{"formula": "Ti4Bi4SrO15", "sg": "Cmc21", "xc": "r2SCAN", "hole effective mass along b [m_0]": 3.9, "hole effective mass along c [m_0]": 8.3}
{"formula": "BaTlTeBr", "sg": "R-3m", "xc": "r2SCAN+rVV10", "hole effective mass in the ab plane [m_0]": 3.6, "hole effective mass along c [m_0]": 3.0}
{"formula": "NiNpMoO6", "sg": "P-31c", "xc": "r2SCAN+U", "hole effective mass in the ab plane [m_0]": 3.4, "hole effective mass along c [m_0]": 1.3}
{"formula": "Mg2SeS", "sg": "R-3m", "xc": "r2SCAN", "hole effective mass in the ab plane [m_0]": 0.59, "hole effective mass along c [m_0]": 4.9}
{"formula": "Li4BiInO6", "sg": "C2", "xc": "r2SCAN", "hole effective mass at 15 degrees from the direction perpendicular to the ab plane [m_0]": 1.9, "hole effective mass along b [m_0]": 3.2, "hole effective mass at 15 degrees from the crystallographic a direction [m_0]": 4.4}
{"formula": "C11H11ClN2O2S", "sg": "P-1", "xc": "r2SCAN+rVV10", "hole mass along an axis tilted 2° from [110] [m_0]": 1.5, "hole mass along an axis tilted 10° from [011] [m_0]": 30, "hole mass along an axis tilted 29° from [1−11] [m_0]": 45}
{"formula": "SnKS4", "sg": "P21/c", "xc": "r2SCAN+rVV10", "hole effective mass along b [m_0]": 1.0, "hole effective mass at 20 degrees from the direction perpendicular to the bc plane [m_0]": 1.1, "hole mass along an axis tilted 7° from [10−1] [m_0]": 3.5}
{"formula": "HgNa2OCl2", "sg": "Cmcm", "xc": "r2SCAN+rVV10", "hole effective mass along c [m_0]": 2.2, "hole effective mass along b [m_0]": 34, "m_h* along a [m_0]": 35}
{"formula": "C16H15BrN2O", "sg": "P-1", "xc": "r2SCAN+rVV10", "hole mass along an axis tilted 21° from [1−11] [m_0]": 2.6, "effective hole mass along a direction 3 degrees from the crystallographic b axis [m_0]": 12}
{"formula": "Li3CoB2O6", "sg": "P-1", "xc": "r2SCAN+U", "hole effective mass at 9 degrees from the direction perpendicular to the bc plane [m_0]": 10, "hole mass along an axis tilted 16° from [01−1] [m_0]": 43}
{"formula": "CrTl5Br8", "sg": "Cmmm", "xc": "r2SCAN+U+rVV10", "m_h* along a [m_0]": 0.87, "hole effective mass along b [m_0]": 1.1, "hole effective mass along c [m_0]": 2.7}
{"formula": "SbBrO2F6", "sg": "P2/c", "xc": "r2SCAN+rVV10", "hole effective mass at 2 degrees from the crystallographic a direction [m_0]": 5.7, "hole effective mass along b [m_0]": 14}
{"formula": "ZnBa2SbO6", "sg": "R-3m", "xc": "r2SCAN", "hole effective mass in the ab plane [m_0]": 2.5, "hole effective mass along c [m_0]": 15}
{"formula": "NaPdPS4", "sg": "I4/mcm", "xc": "r2SCAN", "hole effective mass in the ab plane [m_0]": 1.9, "hole effective mass along c [m_0]": 1.2}
{"formula": "SnMnF4", "sg": "I41md", "xc": "r2SCAN+U", "hole effective mass in the ab plane [m_0]": 3.5, "hole effective mass along c [m_0]": 18}
{"formula": "GaMnCs2S4", "sg": "Fddd", "xc": "r2SCAN+rVV10", "hole effective mass along b [m_0]": 1.8, "m_h* along a [m_0]": 7.1}
{"formula": "Cd5CaO6", "sg": "C2/m", "xc": "r2SCAN", "hole effective mass at 8 degrees from the direction perpendicular to the ab plane [m_0]": 1.1, "hole effective mass at 8 degrees from the crystallographic a direction [m_0]": 1.3, "hole effective mass along b [m_0]": 2.0}
{"formula": "Pu2CaBa3O9", "sg": "P-3m1", "xc": "r2SCAN", "hole effective mass in the ab plane [m_0]": 14, "hole effective mass along c [m_0]": 9.2}
{"formula": "MoSrO4", "sg": "P21/c", "xc": "r2SCAN", "hole effective mass at 15 degrees from the direction perpendicular to the bc plane [m_0]": 7.0, "hole effective mass along b [m_0]": 9.9, "hole effective mass at 15 degrees from the crystallographic c direction [m_0]": 21}
{"formula": "CrLi6Br8", "sg": "I4/mmm", "xc": "r2SCAN+U", "hole effective mass in the ab plane [m_0]": 4.0, "hole effective mass along c [m_0]": 1.6}
{"formula": "C6H10ClN3", "sg": "C2/c", "xc": "r2SCAN+rVV10", "hole effective mass at 6 degrees from the direction perpendicular to the bc plane [m_0]": 4.7, "hole effective mass along b [m_0]": 10, "hole effective mass at 6 degrees from the crystallographic c direction [m_0]": 11}
{"formula": "CrPa(PO4)2", "sg": "C2/m", "xc": "r2SCAN+U", "hole effective mass along b [m_0]": 5.9}
{"formula": "PuBa2RbO6", "sg": "P21/c", "xc": "r2SCAN", "hole effective mass along b [m_0]": 4.2, "hole effective mass at 4 degrees from the crystallographic a direction [m_0]": 4.6, "hole effective mass at 4 degrees from the direction perpendicular to the ab plane [m_0]": 5.3}
{"formula": "CsPO2Cl2", "sg": "Pnma", "xc": "r2SCAN", "hole effective mass along b [m_0]": 8.3, "m_h* along a [m_0]": 14, "hole effective mass along c [m_0]": 24}
{"formula": "WPtCuO6", "sg": "Pc", "xc": "r2SCAN", "hole effective mass at 4 degrees from the direction perpendicular to the ab plane [m_0]": 1.9, "hole effective mass at 4 degrees from the crystallographic a direction [m_0]": 8.6, "hole effective mass along b [m_0]": 17}
{"formula": "SiSeS", "sg": "P21/c", "xc": "r2SCAN+rVV10", "hole effective mass along b [m_0]": 2.0, "hole effective mass at 34 degrees from the direction perpendicular to the ab plane [m_0]": 2.8, "hole effective mass at 34 degrees from the crystallographic a direction [m_0]": 3.4}
{"formula": "In2Zn3F8", "sg": "C2/m", "xc": "r2SCAN+rVV10", "hole effective mass along b [m_0]": 1.2, "hole mass along an axis tilted 13° from [10−1] [m_0]": 1.3, "hole effective mass at 31 degrees from the direction perpendicular to the ab plane [m_0]": 5.8}
{"formula": "C13H16N2O3", "sg": "P-1", "xc": "r2SCAN+rVV10", "hole effective mass m_h* at 12° from the b* axis [m_0]": 3.3, "hole effective mass at 4 degrees from the crystallographic a direction [m_0]": 5.3}
{"formula": "CrP2O7", "sg": "P21/c", "xc": "r2SCAN+U", "hole effective mass at 5 degrees from the direction perpendicular to the bc plane [m_0]": 6.1, "hole effective mass at 5 degrees from the crystallographic c direction [m_0]": 6.7, "hole effective mass along b [m_0]": 10}
{"formula": "Li4ZnFeO6", "sg": "C2", "xc": "r2SCAN+U", "hole effective mass at 18 degrees from the crystallographic c direction [m_0]": 5.1, "hole effective mass along b [m_0]": 10, "hole effective mass at 18 degrees from the direction perpendicular to the bc plane [m_0]": 17}
{"formula": "Ta2Ac2O7Cl2", "sg": "C2/m", "xc": "r2SCAN", "hole effective mass along b [m_0]": 1.1, "hole mass along an axis tilted 11° from [10−1] [m_0]": 39}
{"formula": "VNaIO6", "sg": "P312", "xc": "r2SCAN", "hole effective mass in the ab plane [m_0]": 3.5, "hole effective mass along c [m_0]": 20}